Relaxed structures from a DFT study of these cases:
- a 2-atom Au cluster on β-Si3N4(10-10) with 4.5 NH2 and 4.5 NH per nm²
- a single Au adatom on β-Si3N4(10-10) with 4.5 NH2 and 4.5 NH per nm²
- a 3-atom Au cluster on β-Si3N4(10-10) with 4.5 NH2 and 4.5 NH per nm²
- a 4-atom Au cluster on β-Si3N4(10-10) with 4.5 NH2 and 4.5 NH per nm²
- a 5-atom Au cluster on β-Si3N4(10-10) with 4.5 NH2 and 4.5 NH per nm²
- a 6-atom Au cluster on β-Si3N4(10-10) with 4.5 NH2 and 4.5 NH per nm²

They can include metastable forms and reference structures, such as a clean host or a free molecule. Learned potentials proposed many of the starting structures, and made any amorphous part.

A slab (Au3H30N54Si36, net moment 1 μB), relaxed in r2SCAN+rVV10 with the first 48 atoms held:
123
Lattice="11.5584 0 0 -1.5723 11.451 0 0 0 27.6" pbc="T T F"
H 10.956 0.417 2
H 8.768 2.326 2
H 6.58 4.234 2
H 4.391 6.142 2
H 2.203 8.051 2
H 0.014 9.96 2
H 4.838 0.961 3.159
H 2.649 2.87 3.159
H 0.461 4.778 3.159
H 9.831 6.686 3.159
H 7.642 8.595 3.159
H 5.454 10.504 3.159
Si 10.872 0.317 3.477
Si 8.683 2.225 3.477
Si 6.495 4.134 3.477
Si 4.306 6.042 3.477
Si 2.118 7.951 3.477
Si -0.071 9.859 3.477
N 5.232 0.477 3.956
N 9.247 0.663 3.975
N 3.044 2.386 3.956
N 7.058 2.571 3.975
N 0.855 4.294 3.956
N 4.87 4.48 3.975
N 10.225 6.203 3.956
N 2.681 6.388 3.975
N 8.037 8.111 3.956
N 0.493 8.297 3.975
N 5.848 10.02 3.956
N 9.863 10.205 3.975
N 0.355 1.511 4.179
N 9.725 3.42 4.179
N 7.536 5.328 4.179
N 5.348 7.237 4.179
N 3.159 9.145 4.179
N 0.971 11.054 4.179
Si 1.998 1.186 4.629
Si -0.19 3.095 4.629
Si 9.18 5.004 4.629
Si 6.991 6.912 4.629
Si 4.803 8.82 4.629
Si 2.614 10.729 4.629
Si 6.138 1.516 4.997
Si 3.95 3.425 4.997
Si 1.761 5.333 4.997
Si -0.427 7.242 4.997
Si 8.943 9.15 4.997
Si 6.754 11.059 4.997
N 2.876 4.411 5.947
N 0.691 6.322 5.932
N 10.052 8.228 5.935
N 7.869 10.144 5.946
N 7.259 0.612 5.96
N 5.076 2.512 5.957
N -0.078 3.169 6.348
N 9.289 5.095 6.349
N 2.115 1.275 6.364
N 7.102 7.012 6.354
N 4.913 8.913 6.364
N 2.722 10.813 6.367
Si 3.243 0.371 7.325
Si 1.055 2.276 7.316
Si 10.432 4.187 7.285
Si 8.24 6.108 7.296
Si 6.047 8.009 7.314
Si 3.857 9.914 7.324
Si 0.824 6.461 7.649
Si 7.397 0.75 7.694
Si 5.21 2.653 7.688
Si 2.999 4.55 7.672
Si 10.192 8.366 7.651
Si 8.005 10.279 7.671
N 4.642 4.232 8.143
N 2.461 6.139 8.137
N 0.29 8.059 8.069
N 9.651 9.944 8.124
N 9.038 0.403 8.163
N 6.855 2.336 8.218
N -0.215 5.257 8.243
N 4.173 1.437 8.284
N 9.536 3.156 8.348
N 1.961 3.349 8.287
N 9.144 7.176 8.279
N 6.961 9.075 8.303
N 4.781 10.984 8.294
N 0.163 1.253 8.404
N 7.325 5.088 8.359
N 5.154 6.989 8.408
N 2.963 8.889 8.426
N 0.774 10.804 8.437
Si 7.935 3.552 8.845
Si 5.697 5.401 8.837
Si 1.309 9.211 8.832
Si 10.079 1.6 8.855
Si 3.512 7.299 8.86
Si -0.887 11.125 8.858
H -0.161 5.049 9.239
H 9.349 6.84 9.221
H 7.271 8.658 9.17
H 4.974 10.655 9.229
H 4.202 1.24 9.274
H 1.75 3.368 9.28
N 5.623 5.11 10.547
N -1.161 10.916 10.546
N 9.855 1.557 10.573
N 8.046 3.672 10.615
N 3.314 7.118 10.568
N 1.089 8.912 10.589
H 4.702 4.916 10.915
H 2.726 6.364 10.914
H -1.367 9.999 10.917
H 10.075 0.647 10.96
H 8.4 2.796 11.008
H 7.139 3.93 11.006
H 1.965 8.528 10.961
H 10.44 2.241 11.053
Au 9.574 5.208 11.075
H 6.083 5.788 11.143
Au -0.287 7.178 11.061
H 0.826 9.747 11.099
H 0.808 0.08 11.239
H 4.092 7.285 11.186
Au 0.629 4.684 11.556

A slab (Au3H30N54Si36, net moment 1 μB), relaxed in r2SCAN+rVV10 with the first 48 atoms held:
123
Lattice="11.5584 0 0 -1.5723 11.451 0 0 0 27.6" pbc="T T F"
H 10.956 0.417 2
H 8.768 2.326 2
H 6.58 4.234 2
H 4.391 6.142 2
H 2.203 8.051 2
H 0.014 9.96 2
H 4.838 0.961 3.159
H 2.649 2.87 3.159
H 0.461 4.778 3.159
H 9.831 6.686 3.159
H 7.642 8.595 3.159
H 5.454 10.504 3.159
Si 10.872 0.317 3.477
Si 8.683 2.225 3.477
Si 6.495 4.134 3.477
Si 4.306 6.042 3.477
Si 2.118 7.951 3.477
Si -0.071 9.859 3.477
N 5.232 0.477 3.956
N 9.247 0.663 3.975
N 3.044 2.386 3.956
N 7.058 2.571 3.975
N 0.855 4.294 3.956
N 4.87 4.48 3.975
N 10.225 6.203 3.956
N 2.681 6.388 3.975
N 8.037 8.111 3.956
N 0.493 8.297 3.975
N 5.848 10.02 3.956
N 9.863 10.205 3.975
N 0.355 1.511 4.179
N 9.725 3.42 4.179
N 7.536 5.328 4.179
N 5.348 7.237 4.179
N 3.159 9.145 4.179
N 0.971 11.054 4.179
Si 1.998 1.186 4.629
Si -0.19 3.095 4.629
Si 9.18 5.004 4.629
Si 6.991 6.912 4.629
Si 4.803 8.82 4.629
Si 2.614 10.729 4.629
Si 6.138 1.516 4.997
Si 3.95 3.425 4.997
Si 1.761 5.333 4.997
Si -0.427 7.242 4.997
Si 8.943 9.15 4.997
Si 6.754 11.059 4.997
N 7.251 0.598 5.945
N 5.065 2.504 5.936
N 10.052 8.232 5.946
N 7.869 10.142 5.943
N 2.871 4.415 5.95
N 0.69 6.326 5.951
N 2.1 1.263 6.35
N -0.078 3.173 6.359
N 9.296 5.079 6.362
N 7.119 6.989 6.36
N 4.941 8.921 6.36
N 2.749 10.839 6.356
Si 3.226 0.354 7.306
Si 1.045 2.254 7.314
Si 10.418 4.162 7.318
Si 8.236 6.069 7.319
Si 6.053 7.978 7.3
Si 3.836 9.889 7.293
Si 7.384 0.745 7.666
Si 5.182 2.638 7.657
Si 2.993 4.538 7.68
Si 0.807 6.455 7.684
Si 10.178 8.367 7.675
Si 8.015 10.287 7.662
N 9.013 0.405 8.129
N 6.818 2.305 8.125
N 4.645 4.222 8.113
N 0.246 8.029 8.146
N 2.443 6.11 8.191
N 9.63 9.946 8.154
N 4.158 1.421 8.255
N 1.958 3.325 8.296
N -0.243 5.246 8.301
N 9.118 7.165 8.304
N 2.934 8.841 8.308
N 6.943 9.079 8.301
N 4.851 10.883 8.35
N 0.154 1.227 8.387
N 9.528 3.138 8.404
N 7.342 5.036 8.402
N 5.151 6.952 8.362
N 0.768 10.765 8.36
H 5.583 10.207 8.654
Si 5.702 5.376 8.822
Si 3.515 7.303 8.841
Si 10.086 1.553 8.869
Si 7.889 3.446 8.865
Si 1.323 9.193 8.854
Si -0.847 11.107 8.875
H 0.024 4.87 9.201
H 9.424 6.768 9.183
H 7.284 8.654 9.154
H 4.058 1.357 9.268
H 2.13 3.034 9.252
Au 3.968 11.188 10.354
N 7.765 3.149 10.541
N 1.286 8.898 10.545
N 10.024 1.231 10.558
N 5.52 5.225 10.582
N 3.561 7.186 10.57
N -0.85 10.85 10.572
H 6.878 2.864 10.948
H 4.845 5.951 10.892
H 0.365 9.078 10.932
H 9.099 1.337 10.957
H 2.628 7.209 10.97
H 4.042 7.993 10.965
H 9.833 11.099 11.017
H 10.688 1.739 11.13
H 6.394 5.307 11.09
H 1.953 9.476 11.059
H -0.074 11.28 11.068
H 8.364 3.601 11.215
Au 4.548 3.404 11.303
Au 4.081 1.011 12.009

A slab (Au3H30N54Si36, net moment 1 μB), relaxed in PBEsol with the first 48 atoms held:
123
Lattice="11.5584 0 0 -1.5723 11.451 0 0 0 27.6" pbc="T T F"
H 10.956 0.417 2
H 8.768 2.326 2
H 6.58 4.234 2
H 4.391 6.142 2
H 2.203 8.051 2
H 0.014 9.96 2
H 4.838 0.961 3.159
H 2.649 2.87 3.159
H 0.461 4.778 3.159
H 9.831 6.686 3.159
H 7.642 8.595 3.159
H 5.454 10.504 3.159
Si 10.872 0.317 3.477
Si 8.683 2.225 3.477
Si 6.495 4.134 3.477
Si 4.306 6.042 3.477
Si 2.118 7.951 3.477
Si -0.071 9.859 3.477
N 5.232 0.477 3.956
N 9.247 0.663 3.975
N 3.044 2.386 3.956
N 7.058 2.571 3.975
N 0.855 4.294 3.956
N 4.87 4.48 3.975
N 10.225 6.203 3.956
N 2.681 6.388 3.975
N 8.037 8.111 3.956
N 0.493 8.297 3.975
N 5.848 10.02 3.956
N 9.863 10.205 3.975
N 0.355 1.511 4.179
N 9.725 3.42 4.179
N 7.536 5.328 4.179
N 5.348 7.237 4.179
N 3.159 9.145 4.179
N 0.971 11.054 4.179
Si 1.998 1.186 4.629
Si -0.19 3.095 4.629
Si 9.18 5.004 4.629
Si 6.991 6.912 4.629
Si 4.803 8.82 4.629
Si 2.614 10.729 4.629
Si 6.138 1.516 4.997
Si 3.95 3.425 4.997
Si 1.761 5.333 4.997
Si -0.427 7.242 4.997
Si 8.943 9.15 4.997
Si 6.754 11.059 4.997
N 0.692 6.321 5.939
N 10.052 8.228 5.942
N 7.264 0.618 5.967
N 5.079 2.517 5.962
N 2.878 4.412 5.953
N 7.873 10.149 5.953
N 2.134 1.276 6.372
N -0.066 3.166 6.352
N 9.301 5.095 6.353
N 7.113 7.013 6.36
N 4.923 8.909 6.372
N 2.732 10.807 6.374
Si 3.259 0.371 7.341
Si 1.069 2.276 7.327
Si 10.447 4.188 7.293
Si 8.255 6.11 7.306
Si 6.061 8.01 7.327
Si 3.87 9.915 7.338
Si 7.403 0.75 7.708
Si 5.222 2.651 7.699
Si 3.008 4.55 7.682
Si 0.833 6.459 7.661
Si 10.199 8.366 7.664
Si 8.012 10.281 7.683
N 2.473 6.141 8.15
N 0.3 8.061 8.075
N 9.66 9.946 8.14
N 9.045 0.404 8.186
N 6.865 2.337 8.238
N 4.652 4.232 8.156
N 4.205 1.42 8.313
N 1.976 3.345 8.307
N -0.207 5.257 8.266
N 9.144 7.18 8.312
N 6.967 9.075 8.341
N 4.8 10.971 8.335
N 0.181 1.25 8.423
N 9.551 3.153 8.356
N 7.34 5.088 8.373
N 5.173 6.988 8.433
N 2.979 8.886 8.449
N 0.794 10.803 8.468
Si 10.096 1.6 8.88
Si 7.954 3.554 8.867
Si 5.711 5.395 8.86
Si 3.527 7.295 8.883
Si 1.32 9.203 8.858
Si -0.871 11.121 8.886
H 7.408 8.562 9.109
H 5.21 10.481 9.134
H 4.44 1.057 9.235
H 9.406 6.796 9.239
H 1.757 3.369 9.309
H -0.163 5.056 9.279
N 9.896 1.576 10.608
N 8.087 3.672 10.642
N 5.651 5.081 10.574
N 3.32 7.11 10.6
N 1.107 8.855 10.614
N -1.158 10.899 10.579
H 4.728 4.85 10.941
H 2.736 6.327 10.927
H 2.004 8.414 10.935
H -1.324 9.949 10.92
H 10.183 0.666 10.988
H 8.467 2.777 11.014
H 7.162 3.927 11.033
H 10.492 2.293 11.051
Au 9.589 5.202 11.075
Au -0.278 7.178 11.063
H 6.101 5.772 11.18
H 4.121 7.253 11.212
H 0.898 9.693 11.163
H 0.891 0.024 11.273
Au 0.638 4.695 11.559

A slab (Au3H30N54Si36, net moment 1 μB), relaxed in rev-vdW-DF2 with the first 48 atoms held:
123
Lattice="11.5584 0 0 -1.5723 11.451 0 0 0 27.6" pbc="T T F"
H 10.956 0.417 2
H 8.768 2.326 2
H 6.58 4.234 2
H 4.391 6.142 2
H 2.203 8.051 2
H 0.014 9.96 2
H 4.838 0.961 3.159
H 2.649 2.87 3.159
H 0.461 4.778 3.159
H 9.831 6.686 3.159
H 7.642 8.595 3.159
H 5.454 10.504 3.159
Si 10.872 0.317 3.477
Si 8.683 2.225 3.477
Si 6.495 4.134 3.477
Si 4.306 6.042 3.477
Si 2.118 7.951 3.477
Si -0.071 9.859 3.477
N 5.232 0.477 3.956
N 9.247 0.663 3.975
N 3.044 2.386 3.956
N 7.058 2.571 3.975
N 0.855 4.294 3.956
N 4.87 4.48 3.975
N 10.225 6.203 3.956
N 2.681 6.388 3.975
N 8.037 8.111 3.956
N 0.493 8.297 3.975
N 5.848 10.02 3.956
N 9.863 10.205 3.975
N 0.355 1.511 4.179
N 9.725 3.42 4.179
N 7.536 5.328 4.179
N 5.348 7.237 4.179
N 3.159 9.145 4.179
N 0.971 11.054 4.179
Si 1.998 1.186 4.629
Si -0.19 3.095 4.629
Si 9.18 5.004 4.629
Si 6.991 6.912 4.629
Si 4.803 8.82 4.629
Si 2.614 10.729 4.629
Si 6.138 1.516 4.997
Si 3.95 3.425 4.997
Si 1.761 5.333 4.997
Si -0.427 7.242 4.997
Si 8.943 9.15 4.997
Si 6.754 11.059 4.997
N 0.693 6.324 5.944
N 10.053 8.229 5.946
N 7.26 0.612 5.97
N 5.076 2.512 5.967
N 2.877 4.412 5.957
N 7.87 10.145 5.957
N 2.114 1.278 6.373
N -0.078 3.173 6.358
N 9.289 5.097 6.358
N 7.102 7.014 6.363
N 4.914 8.916 6.373
N 2.721 10.817 6.376
Si 3.249 0.382 7.344
Si 1.062 2.288 7.336
Si 10.441 4.2 7.306
Si 8.249 6.12 7.316
Si 6.057 8.021 7.334
Si 3.865 9.927 7.342
Si 7.409 0.766 7.711
Si 5.222 2.668 7.705
Si 3.011 4.567 7.689
Si 0.837 6.478 7.669
Si 10.205 8.382 7.67
Si 8.018 10.294 7.688
N 0.308 8.082 8.091
N 9.669 9.967 8.139
N 9.054 0.424 8.181
N 6.87 2.355 8.238
N 4.658 4.252 8.16
N 2.479 6.161 8.159
N 4.179 1.453 8.309
N 1.969 3.365 8.314
N -0.207 5.275 8.272
N 9.153 7.19 8.306
N 6.97 9.091 8.329
N 4.789 11 8.317
N 9.553 3.179 8.396
N 7.342 5.111 8.409
N 0.181 1.278 8.456
N 5.174 7.013 8.458
N 2.982 8.914 8.475
N 0.791 10.83 8.488
Si 10.091 1.616 8.903
Si 7.947 3.569 8.893
Si 5.708 5.417 8.883
Si 3.526 7.318 8.908
Si 1.323 9.231 8.88
Si -0.876 11.143 8.905
H 7.264 8.681 9.215
H 4.176 1.277 9.311
H 1.74 3.397 9.313
H -0.181 5.086 9.282
H 9.343 6.863 9.264
H 4.956 10.686 9.272
N 9.846 1.554 10.627
N 5.611 5.101 10.597
N 3.319 7.136 10.623
N 1.097 8.928 10.648
N -1.174 10.917 10.595
N 8.038 3.671 10.676
H 4.677 4.891 10.949
H 10.052 0.626 11.003
H 2.728 6.372 10.971
H 1.98 8.531 11.018
H -1.371 9.985 10.961
H 10.442 2.23 11.125
H 8.392 2.781 11.065
H 7.113 3.925 11.054
Au -0.31 7.212 11.146
Au 9.55 5.227 11.164
H 6.056 5.785 11.214
H 4.102 7.316 11.247
H 0.838 9.776 11.157
H 0.788 0.089 11.301
Au 0.647 4.684 11.619

A slab (Au3H30N54Si36, net moment 1 μB), relaxed in PBEsol with the first 48 atoms held:
123
Lattice="11.5584 0 0 -1.5723 11.451 0 0 0 27.6" pbc="T T F"
H 10.956 0.417 2
H 8.768 2.326 2
H 6.58 4.234 2
H 4.391 6.142 2
H 2.203 8.051 2
H 0.014 9.96 2
H 4.838 0.961 3.159
H 2.649 2.87 3.159
H 0.461 4.778 3.159
H 9.831 6.686 3.159
H 7.642 8.595 3.159
H 5.454 10.504 3.159
Si 10.872 0.317 3.477
Si 8.683 2.225 3.477
Si 6.495 4.134 3.477
Si 4.306 6.042 3.477
Si 2.118 7.951 3.477
Si -0.071 9.859 3.477
N 5.232 0.477 3.956
N 9.247 0.663 3.975
N 3.044 2.386 3.956
N 7.058 2.571 3.975
N 0.855 4.294 3.956
N 4.87 4.48 3.975
N 10.225 6.203 3.956
N 2.681 6.388 3.975
N 8.037 8.111 3.956
N 0.493 8.297 3.975
N 5.848 10.02 3.956
N 9.863 10.205 3.975
N 0.355 1.511 4.179
N 9.725 3.42 4.179
N 7.536 5.328 4.179
N 5.348 7.237 4.179
N 3.159 9.145 4.179
N 0.971 11.054 4.179
Si 1.998 1.186 4.629
Si -0.19 3.095 4.629
Si 9.18 5.004 4.629
Si 6.991 6.912 4.629
Si 4.803 8.82 4.629
Si 2.614 10.729 4.629
Si 6.138 1.516 4.997
Si 3.95 3.425 4.997
Si 1.761 5.333 4.997
Si -0.427 7.242 4.997
Si 8.943 9.15 4.997
Si 6.754 11.059 4.997
N 5.066 2.506 5.945
N 7.871 10.145 5.949
N 7.253 0.599 5.954
N 2.874 4.418 5.957
N 0.693 6.33 5.958
N 10.055 8.235 5.953
N 2.108 1.269 6.355
N -0.072 3.178 6.364
N 9.299 5.082 6.369
N 7.125 6.991 6.366
N 4.949 8.925 6.364
N 2.755 10.843 6.36
Si 3.234 0.36 7.317
Si 1.053 2.26 7.324
Si 10.425 4.168 7.329
Si 8.242 6.074 7.335
Si 6.059 7.983 7.309
Si 3.846 9.898 7.304
Si 7.389 0.748 7.683
Si 5.188 2.642 7.673
Si 2.998 4.545 7.69
Si 0.811 6.461 7.696
Si 10.183 8.371 7.687
Si 8.023 10.296 7.671
N 9.023 0.412 8.146
N 6.826 2.311 8.145
N 4.65 4.229 8.129
N 2.449 6.117 8.206
N 0.251 8.035 8.167
N 9.636 9.951 8.169
N 4.16 1.426 8.282
N 1.955 3.336 8.322
N -0.242 5.253 8.33
N 9.121 7.169 8.334
N 2.937 8.846 8.316
N 6.945 9.087 8.322
N 0.165 1.233 8.406
N 9.538 3.145 8.426
N 7.351 5.045 8.436
N 5.161 6.96 8.385
N 0.774 10.77 8.374
N 4.87 10.873 8.376
H 5.631 10.178 8.644
Si 10.097 1.56 8.897
Si 7.898 3.451 8.898
Si 5.706 5.38 8.855
Si 3.523 7.312 8.86
Si 1.332 9.201 8.88
Si -0.84 11.11 8.898
H 0.111 4.809 9.179
H 9.51 6.712 9.162
H 7.332 8.627 9.151
H 4.141 1.29 9.309
H 2.195 2.993 9.256
Au 3.978 11.164 10.338
N 10.042 1.244 10.595
N 7.782 3.135 10.58
N 5.48 5.242 10.62
N 3.565 7.21 10.599
N 1.303 8.923 10.582
N -0.854 10.849 10.602
H 4.743 5.967 10.88
H 9.106 1.421 10.978
H 6.852 2.902 10.969
H 2.611 7.303 10.979
H 4.07 8.029 10.969
H 0.371 9.148 10.958
H 9.808 11.132 11.019
H 10.72 1.776 11.145
H 6.341 5.416 11.147
H 1.984 9.539 11.061
H -0.081 11.309 11.098
H 8.343 3.663 11.247
Au 4.641 3.403 11.36
Au 4.185 1.005 12.048

A slab (Au3H30N54Si36, net moment 1 μB), relaxed in rev-vdW-DF2 with the first 48 atoms held:
123
Lattice="11.5584 0 0 -1.5723 11.451 0 0 0 27.6" pbc="T T F"
H 10.956 0.417 2
H 8.768 2.326 2
H 6.58 4.234 2
H 4.391 6.142 2
H 2.203 8.051 2
H 0.014 9.96 2
H 4.838 0.961 3.159
H 2.649 2.87 3.159
H 0.461 4.778 3.159
H 9.831 6.686 3.159
H 7.642 8.595 3.159
H 5.454 10.504 3.159
Si 10.872 0.317 3.477
Si 8.683 2.225 3.477
Si 6.495 4.134 3.477
Si 4.306 6.042 3.477
Si 2.118 7.951 3.477
Si -0.071 9.859 3.477
N 5.232 0.477 3.956
N 9.247 0.663 3.975
N 3.044 2.386 3.956
N 7.058 2.571 3.975
N 0.855 4.294 3.956
N 4.87 4.48 3.975
N 10.225 6.203 3.956
N 2.681 6.388 3.975
N 8.037 8.111 3.956
N 0.493 8.297 3.975
N 5.848 10.02 3.956
N 9.863 10.205 3.975
N 0.355 1.511 4.179
N 9.725 3.42 4.179
N 7.536 5.328 4.179
N 5.348 7.237 4.179
N 3.159 9.145 4.179
N 0.971 11.054 4.179
Si 1.998 1.186 4.629
Si -0.19 3.095 4.629
Si 9.18 5.004 4.629
Si 6.991 6.912 4.629
Si 4.803 8.82 4.629
Si 2.614 10.729 4.629
Si 6.138 1.516 4.997
Si 3.95 3.425 4.997
Si 1.761 5.333 4.997
Si -0.427 7.242 4.997
Si 8.943 9.15 4.997
Si 6.754 11.059 4.997
N 5.067 2.506 5.946
N 7.252 0.599 5.956
N 2.873 4.417 5.961
N 0.691 6.327 5.962
N 10.052 8.232 5.956
N 7.87 10.143 5.953
N 2.1 1.263 6.361
N -0.077 3.174 6.369
N 9.295 5.079 6.372
N 7.119 6.99 6.37
N 4.944 8.924 6.371
N 2.749 10.841 6.366
Si 3.234 0.364 7.327
Si 1.052 2.263 7.335
Si 10.426 4.17 7.339
Si 8.244 6.078 7.34
Si 6.061 7.988 7.321
Si 3.846 9.903 7.316
Si 7.396 0.76 7.685
Si 5.196 2.651 7.674
Si 3.006 4.553 7.697
Si 0.82 6.469 7.701
Si 10.191 8.381 7.691
Si 8.029 10.302 7.679
N 9.031 0.424 8.147
N 6.837 2.327 8.144
N 4.662 4.24 8.134
N 2.46 6.129 8.212
N 0.263 8.049 8.161
N 9.648 9.965 8.17
N 4.173 1.43 8.282
N 1.969 3.337 8.322
N -0.234 5.259 8.327
N 9.126 7.179 8.33
N 6.954 9.092 8.328
N 0.172 1.247 8.439
N 5.169 6.973 8.414
N 2.949 8.861 8.355
N 0.786 10.785 8.411
N 4.86 10.898 8.386
N 9.546 3.158 8.457
N 7.36 5.057 8.457
H 5.597 10.216 8.693
Si 10.098 1.567 8.92
Si 7.902 3.462 8.916
Si 5.715 5.39 8.874
Si 3.528 7.319 8.89
Si 1.335 9.206 8.902
Si -0.835 11.12 8.925
H 0.018 4.889 9.243
H 9.422 6.786 9.225
H 7.294 8.664 9.192
H 4.091 1.347 9.304
H 2.129 3.052 9.291
Au 3.996 11.185 10.433
N 10.018 1.223 10.616
N 7.764 3.142 10.597
N 5.508 5.226 10.644
N 3.557 7.192 10.629
N 1.272 8.885 10.6
N -0.863 10.836 10.628
H 4.815 5.955 10.943
H 9.077 1.338 11
H 6.857 2.867 10.991
H 2.609 7.214 11.018
H 4.038 8.006 11.036
H 0.333 9.067 10.97
H 1.932 9.471 11.132
H 9.798 11.082 11.055
H -0.1 11.284 11.146
H 10.676 1.742 11.202
H 6.382 5.329 11.165
H 8.347 3.618 11.283
Au 4.541 3.404 11.397
Au 4.086 0.986 12.131

A slab (Au4H30N54Si36), relaxed in r2SCAN+rVV10 with the first 48 atoms held:
124
Lattice="11.5584 0 0 -1.5723 11.451 0 0 0 27.6" pbc="T T F"
H 10.956 0.417 2
H 8.768 2.326 2
H 6.58 4.234 2
H 4.391 6.142 2
H 2.203 8.051 2
H 0.014 9.96 2
H 4.838 0.961 3.159
H 2.649 2.87 3.159
H 0.461 4.778 3.159
H 9.831 6.686 3.159
H 7.642 8.595 3.159
H 5.454 10.504 3.159
Si 10.872 0.317 3.477
Si 8.683 2.225 3.477
Si 6.495 4.134 3.477
Si 4.306 6.042 3.477
Si 2.118 7.951 3.477
Si -0.071 9.859 3.477
N 5.232 0.477 3.956
N 9.247 0.663 3.975
N 3.044 2.386 3.956
N 7.058 2.571 3.975
N 0.855 4.294 3.956
N 4.87 4.48 3.975
N 10.225 6.203 3.956
N 2.681 6.388 3.975
N 8.037 8.111 3.956
N 0.493 8.297 3.975
N 5.848 10.02 3.956
N 9.863 10.205 3.975
N 0.355 1.511 4.179
N 9.725 3.42 4.179
N 7.536 5.328 4.179
N 5.348 7.237 4.179
N 3.159 9.145 4.179
N 0.971 11.054 4.179
Si 1.998 1.186 4.629
Si -0.19 3.095 4.629
Si 9.18 5.004 4.629
Si 6.991 6.912 4.629
Si 4.803 8.82 4.629
Si 2.614 10.729 4.629
Si 6.138 1.516 4.997
Si 3.95 3.425 4.997
Si 1.761 5.333 4.997
Si -0.427 7.242 4.997
Si 8.943 9.15 4.997
Si 6.754 11.059 4.997
N 5.068 2.507 5.947
N 2.876 4.405 5.936
N 0.691 6.326 5.932
N 10.061 8.232 5.947
N 7.265 0.609 5.961
N 7.871 10.152 5.96
N -0.081 3.184 6.348
N 9.273 5.097 6.347
N 2.124 1.284 6.354
N 7.085 6.996 6.36
N 4.909 8.902 6.367
N 2.73 10.815 6.365
Si 3.248 0.375 7.315
Si 1.067 2.289 7.299
Si 10.422 4.201 7.282
Si 8.227 6.097 7.31
Si 6.044 8.002 7.325
Si 3.862 9.914 7.325
Si 0.822 6.47 7.649
Si 7.399 0.752 7.695
Si 5.202 2.655 7.67
Si 3.009 4.556 7.652
Si 10.189 8.362 7.672
Si 8.005 10.287 7.692
N 4.648 4.239 8.13
N 2.479 6.155 8.068
N 0.282 8.047 8.143
N 9.648 9.943 8.146
N 9.044 0.425 8.224
N 6.837 2.333 8.163
N -0.222 5.27 8.236
N 4.168 1.443 8.277
N 9.519 3.178 8.348
N 1.974 3.357 8.273
N 9.143 7.164 8.275
N 6.958 9.077 8.304
N 4.788 10.983 8.293
N 0.177 1.247 8.363
N 7.337 5.085 8.407
N 5.155 6.984 8.439
N 2.97 8.895 8.438
N 0.784 10.811 8.416
Si 10.127 1.646 8.841
Si 3.505 7.297 8.832
Si -0.869 11.124 8.845
Si 7.9 3.506 8.856
Si 5.701 5.388 8.865
Si 1.315 9.224 8.867
H -0.378 5.233 9.239
H 7.172 8.734 9.233
H 4.954 10.672 9.239
H 4.148 1.288 9.274
H 1.719 3.408 9.255
H 9.126 7.021 9.283
N -1.149 10.965 10.546
N 10.259 1.766 10.613
N 7.896 3.251 10.57
N 5.568 5.106 10.555
N 3.246 7.011 10.59
N 1.198 8.99 10.579
H 0.406 8.454 10.921
H 10.152 10.04 10.877
H 10.678 0.912 10.987
H 9.344 1.96 11.025
H 6.963 3.308 10.957
H 4.721 4.751 10.971
H 2.749 7.826 10.967
Au -0.093 3.543 11.079
H 8.467 3.935 11.066
Au 1.652 5.515 11.061
H 4.114 6.855 11.092
H 6.183 5.55 11.221
H 1.347 9.791 11.176
H -0.49 11.385 11.188
Au 10.662 6.023 11.561
Au 8.818 7.757 11.686
